DFT results

Calculations on MoO2F2* dissociation to MoOF2* + O* on Al/Mo(110) with 14.3 Al atoms/nm² (1.12 nm² cell) with harmonic transition-state theory on optB88-vdW//rev-vdW-DF2 (remark: the same calculation in rev-vdW-DF2 missed its lab check on clean surfaces' barriers; an adsorbed state may be short-lived; it may split as it lands; may be too fast, as any rise to the separated fragments isn't counted) yield a base-10 logarithm of the forward reaction rate constant in s⁻¹ at 200 °C of 8.4, a base-10 logarithm of the forward reaction rate constant in s⁻¹ at 300 °C of 9.2 and a base-10 logarithm of the forward reaction rate constant in s⁻¹ at 400 °C of 9.7.
With harmonic transition-state theory on RPBE//rev-vdW-DF2, we obtain for the reaction Rh(acac)(cod)* → Rh(cyclo[CCH2CH2CHCHCH2CH2CH])(acac)* + H* on Rh(211) precovered with 1.1 acac per nm² (1.78 nm² cell, acac: acetylacetonate, cod: 1,5-cyclooctadiene) (remark: may be too fast, as any rise to the separated fragments isn't counted; the reactant is unbound in this method, so this means little) a base-10 logarithm of the forward reaction rate constant in s⁻¹ at 200 °C of 10.7, a base-10 logarithm of the forward reaction rate constant in s⁻¹ at 300 °C of 11.1 and a base-10 logarithm of the forward reaction rate constant in s⁻¹ at 400 °C of 11.5.
Calculations on the reaction Ru(EtCp)2* → Ru(EtCp)* + (EtCp)* on Ru(0001) precovered with 7.5 CO per nm² (1.59 nm² cell) with harmonic transition-state theory on r2SCAN+rVV10//rev-vdW-DF2 (remark: the same calculation in rev-vdW-DF2 missed its lab check on clean surfaces' barriers; DFT didn't follow the whole path; may be too fast, as any rise to the separated fragments isn't counted) yield a base-10 logarithm of the forward reaction rate constant in s⁻¹ at 200 °C of -0.4, a base-10 logarithm of the forward reaction rate constant in s⁻¹ at 300 °C of 1.9 and a base-10 logarithm of the forward reaction rate constant in s⁻¹ at 400 °C of 3.5.
With harmonic transition-state theory on r2SCAN+rVV10//rev-vdW-DF2, we obtain for CH3CH(CH3)OH* dissociation to CH3CH(CH2)OH* + H* on CH2CHCH2/Ir(111) with 2.9 CH2CHCH2 species/nm² (1.03 nm² cell) (remark: the same calculation in rev-vdW-DF2 missed its lab check on clean surfaces' barriers; the layer rearranges into a higher form than its reference, and a lower one may exist; may be too fast, as any rise to the separated fragments isn't counted) a base-10 logarithm of the forward reaction rate constant in s⁻¹ at 200 °C of 5.0, a base-10 logarithm of the forward reaction rate constant in s⁻¹ at 300 °C of 6.2 and a base-10 logarithm of the forward reaction rate constant in s⁻¹ at 400 °C of 7.1.
With harmonic transition-state theory on optB88-vdW//rev-vdW-DF2, we obtain for the reaction Mo(cyclo[CCHCHCHCH])(Cp)* → Mo(Cp)* + cyclo[CCHCHCHCH]* on Si-terminated tetragonal MoSi2(112) (remark: the same calculation in rev-vdW-DF2 missed its lab check on barriers; an adsorbate's ring lies on the surface, and has nearly left its metal) a base-10 logarithm of the forward reaction rate constant in s⁻¹ at 200 °C of 9.2, a base-10 logarithm of the forward reaction rate constant in s⁻¹ at 300 °C of 10.1 and a base-10 logarithm of the forward reaction rate constant in s⁻¹ at 400 °C of 10.6.
Calculations on SiHCH3* → SiCH3* + H* on the Ni/Si-terminated NiSi(010) surface (lattice parameters b < a < c) with harmonic transition-state theory on rev-vdW-DF2 (remark: this method missed its lab check on barriers; no saddle was found on the path) yield a base-10 logarithm of the forward reaction rate constant in s⁻¹ at 200 °C of 12.0, a base-10 logarithm of the forward reaction rate constant in s⁻¹ at 300 °C of 12.3, a base-10 logarithm of the forward reaction rate constant in s⁻¹ at 400 °C of 12.5 and a log10 of the reverse rate constant in s⁻¹ at 300 °C, per site at unit coverages of 10.2.